BaSiH6 (R-3m, no. 166) | r2SCAN shifted to the HSE06 gap | photon energy at which the direct absorption coefficient reaches 1 μm⁻¹ 4.12 eV | calculated optical absorption onset relative to Eg 1.10 eV | photon energy at which the direct absorption coefficient reaches 10 μm⁻¹ 4.64 eV | α_dir(589 nm) 0.00 per μm | ideal solar cell efficiency for a 0.5 μm thick absorber with direct absorption only 0.0 %
BaNpNbO6 (P-31c, no. 163) | r2SCAN shifted to the HSE06 gap | photon energy at which the direct absorption coefficient reaches 1 μm⁻¹ 2.98 eV | calculated optical absorption onset relative to Eg 0.05 eV | photon energy at which the direct absorption coefficient reaches 10 μm⁻¹ 3.00 eV | α_dir(589 nm) 0.00 per μm | ideal solar cell efficiency for a 0.5 μm thick absorber with direct absorption only 4.3 %
CaPbBi2O6 (R3, no. 146) | r2SCAN shifted to the HSE06 gap | photon energy at which the direct absorption coefficient reaches 1 μm⁻¹ 3.51 eV | calculated optical absorption onset relative to Eg 0.07 eV | photon energy at which the direct absorption coefficient reaches 10 μm⁻¹ 3.52 eV | α_dir(589 nm) 0.00 per μm | ideal solar cell efficiency for a 0.5 μm thick absorber with direct absorption only 1.2 %
Li8CoO5F (P1) | r2SCAN+U shifted to the HSE06 gap | photon energy at which the direct absorption coefficient reaches 1 μm⁻¹ 3.47 eV | calculated optical absorption onset relative to Eg 0.08 eV | photon energy at which the direct absorption coefficient reaches 10 μm⁻¹ 3.87 eV | α_dir(589 nm) 0.00 per μm | ideal solar cell efficiency for a 0.5 μm thick absorber with direct absorption only 0.7 %
Li2InAlF6 (Imm2, no. 44) | r2SCAN shifted to the HSE06 gap | photon energy at which the direct absorption coefficient reaches 1 μm⁻¹ 5.36 eV | calculated optical absorption onset relative to Eg 0.30 eV | photon energy at which the direct absorption coefficient reaches 10 μm⁻¹ 5.40 eV | α_dir(589 nm) 0.00 per μm | ideal solar cell efficiency for a 0.5 μm thick absorber with direct absorption only 0.0 %
K2CaSi2O5(CO3) (P6_322, no. 182) | r2SCAN shifted to the HSE06 gap | photon energy at which the direct absorption coefficient reaches 1 μm⁻¹ 6.98 eV | calculated optical absorption onset relative to Eg 1.23 eV | photon energy at which the direct absorption coefficient reaches 10 μm⁻¹ 8.64 eV | α_dir(589 nm) 0.00 per μm | ideal solar cell efficiency for a 0.5 μm thick absorber with direct absorption only 0.0 %
NiPdGaF6 (C2/c) | r2SCAN+U shifted to the HSE06 gap | photon energy at which the direct absorption coefficient reaches 1 μm⁻¹ 3.00 eV | calculated optical absorption onset relative to Eg 0.03 eV | photon energy at which the direct absorption coefficient reaches 10 μm⁻¹ 5.14 eV | α_dir(589 nm) 0.00 per μm | ideal solar cell efficiency for a 0.5 μm thick absorber with direct absorption only 2.6 %
NaMnO2 (Pmmn) | r2SCAN+U shifted to the HSE06 gap | photon energy at which the direct absorption coefficient reaches 1 μm⁻¹ 4.00 eV | calculated optical absorption onset relative to Eg 0.57 eV | photon energy at which the direct absorption coefficient reaches 10 μm⁻¹ 5.00 eV | α_dir(589 nm) 0.00 per μm | ideal solar cell efficiency for a 0.5 μm thick absorber with direct absorption only 0.4 %
RbPbFeBr5 (C2/c, no. 15) | r2SCAN+U+rVV10 shifted to the HSE06 gap | photon energy at which the direct absorption coefficient reaches 1 μm⁻¹ 3.62 eV | calculated optical absorption onset relative to Eg 0.28 eV | photon energy at which the direct absorption coefficient reaches 10 μm⁻¹ 4.62 eV | α_dir(589 nm) 0.00 per μm | ideal solar cell efficiency for a 0.5 μm thick absorber with direct absorption only 0.9 %
Ba5Mn3O12F (P63/m) | r2SCAN+U shifted to the HSE06 gap | photon energy at which the direct absorption coefficient reaches 1 μm⁻¹ 3.64 eV | calculated optical absorption onset relative to Eg 0.00 eV | photon energy at which the direct absorption coefficient reaches 10 μm⁻¹ 3.88 eV | α_dir(589 nm) 0.00 per μm | ideal solar cell efficiency for a 0.5 μm thick absorber with direct absorption only 0.7 %
GaUCl5 (C2/c) | r2SCAN+U shifted to the HSE06 gap | photon energy at which the direct absorption coefficient reaches 1 μm⁻¹ 3.39 eV | calculated optical absorption onset relative to Eg 0.44 eV | photon energy at which the direct absorption coefficient reaches 10 μm⁻¹ 3.99 eV | α_dir(589 nm) 0.00 per μm | ideal solar cell efficiency for a 0.5 μm thick absorber with direct absorption only 2.5 %
BaBi2Ga2O7 (C2) | r2SCAN shifted to the HSE06 gap | photon energy at which the direct absorption coefficient reaches 1 μm⁻¹ 4.24 eV | calculated optical absorption onset relative to Eg 0.09 eV | photon energy at which the direct absorption coefficient reaches 10 μm⁻¹ 4.48 eV | α_dir(589 nm) 0.00 per μm | ideal solar cell efficiency for a 0.5 μm thick absorber with direct absorption only 0.0 %
C2H4N4S (P2_1/c, no. 14) | r2SCAN+rVV10 shifted to the HSE06 gap | photon energy at which the direct absorption coefficient reaches 1 μm⁻¹ 4.52 eV | calculated optical absorption onset relative to Eg 0.05 eV | photon energy at which the direct absorption coefficient reaches 10 μm⁻¹ 4.58 eV | α_dir(589 nm) 0.00 per μm | ideal solar cell efficiency for a 0.5 μm thick absorber with direct absorption only 0.0 %
ZnB12H12 (P-1, no. 2) | r2SCAN+rVV10 shifted to the HSE06 gap | photon energy at which the direct absorption coefficient reaches 1 μm⁻¹ 6.02 eV | calculated optical absorption onset relative to Eg 0.38 eV | photon energy at which the direct absorption coefficient reaches 10 μm⁻¹ 6.75 eV | α_dir(589 nm) 0.00 per μm | ideal solar cell efficiency for a 0.5 μm thick absorber with direct absorption only 0.0 %
K3MnH5 (I4/mcm, no. 140) | r2SCAN shifted to the HSE06 gap | photon energy at which the direct absorption coefficient reaches 1 μm⁻¹ 4.17 eV | calculated optical absorption onset relative to Eg 0.01 eV | photon energy at which the direct absorption coefficient reaches 10 μm⁻¹ 4.28 eV | α_dir(589 nm) 0.00 per μm | ideal solar cell efficiency for a 0.5 μm thick absorber with direct absorption only 0.0 %
CsTl2ZnF5 (I4/mcm) | r2SCAN shifted to the HSE06 gap | photon energy at which the direct absorption coefficient reaches 1 μm⁻¹ 4.57 eV | calculated optical absorption onset relative to Eg 0.34 eV | photon energy at which the direct absorption coefficient reaches 10 μm⁻¹ 5.33 eV | α_dir(589 nm) 0.00 per μm | ideal solar cell efficiency for a 0.5 μm thick absorber with direct absorption only 0.0 %
TiSnO4 (Cm, no. 8) | r2SCAN shifted to the HSE06 gap | photon energy at which the direct absorption coefficient reaches 1 μm⁻¹ 4.38 eV | calculated optical absorption onset relative to Eg 0.71 eV | photon energy at which the direct absorption coefficient reaches 10 μm⁻¹ 4.84 eV | α_dir(589 nm) 0.00 per μm | ideal solar cell efficiency for a 0.5 μm thick absorber with direct absorption only 0.0 %
Ra2PoBr2 (P-3m1) | r2SCAN+rVV10 shifted to the HSE06 gap | photon energy at which the direct absorption coefficient reaches 1 μm⁻¹ 3.17 eV | calculated optical absorption onset relative to Eg 0.05 eV | photon energy at which the direct absorption coefficient reaches 10 μm⁻¹ 3.70 eV | α_dir(589 nm) 0.00 per μm | ideal solar cell efficiency for a 0.5 μm thick absorber with direct absorption only 2.8 %
thulium orthoferrite (Pnma, no. 62) | r2SCAN+U shifted to the HSE06 gap (remark: 4f levels left out) | photon energy at which the direct absorption coefficient reaches 1 μm⁻¹ 3.73 eV | calculated optical absorption onset relative to Eg 0.06 eV | photon energy at which the direct absorption coefficient reaches 10 μm⁻¹ 3.94 eV | α_dir(589 nm) 0.00 per μm | ideal solar cell efficiency for a 0.5 μm thick absorber with direct absorption only 0.5 %
calcium molybdenum oxide (I4_1/amd, no. 141) | r2SCAN shifted to the HSE06 gap | photon energy at which the direct absorption coefficient reaches 1 μm⁻¹ 5.44 eV | calculated optical absorption onset relative to Eg 0.16 eV | photon energy at which the direct absorption coefficient reaches 10 μm⁻¹ 5.85 eV | α_dir(589 nm) 0.00 per μm | ideal solar cell efficiency for a 0.5 μm thick absorber with direct absorption only 0.0 %
TlMgNpBr6 (P-31c, no. 163) | r2SCAN+rVV10 shifted to the HSE06 gap | photon energy at which the direct absorption coefficient reaches 1 μm⁻¹ 4.70 eV | calculated optical absorption onset relative to Eg 0.91 eV | photon energy at which the direct absorption coefficient reaches 10 μm⁻¹ 4.86 eV | α_dir(589 nm) 0.00 per μm | ideal solar cell efficiency for a 0.5 μm thick absorber with direct absorption only 0.0 %
manganese(II) metaphosphate (C2/c, no. 15) | r2SCAN+U shifted to the HSE06 gap | photon energy at which the direct absorption coefficient reaches 1 μm⁻¹ 6.23 eV | calculated optical absorption onset relative to Eg 0.69 eV | photon energy at which the direct absorption coefficient reaches 10 μm⁻¹ 8.35 eV | α_dir(589 nm) 0.00 per μm | ideal solar cell efficiency for a 0.5 μm thick absorber with direct absorption only 0.0 %
C14H14CdN4S2 (P2_1/c, no. 14) | r2SCAN+rVV10 shifted to the HSE06 gap | photon energy at which the direct absorption coefficient reaches 1 μm⁻¹ 4.78 eV | calculated optical absorption onset relative to Eg 0.11 eV | photon energy at which the direct absorption coefficient reaches 10 μm⁻¹ 4.97 eV | α_dir(589 nm) 0.00 per μm | ideal solar cell efficiency for a 0.5 μm thick absorber with direct absorption only 0.0 %
K2LiSrBr5 (Cmc2_1, no. 36) | r2SCAN+rVV10 shifted to the HSE06 gap | photon energy at which the direct absorption coefficient reaches 1 μm⁻¹ 5.63 eV | calculated optical absorption onset relative to Eg 0.10 eV | photon energy at which the direct absorption coefficient reaches 10 μm⁻¹ 6.58 eV | α_dir(589 nm) 0.00 per μm | ideal solar cell efficiency for a 0.5 μm thick absorber with direct absorption only 0.0 %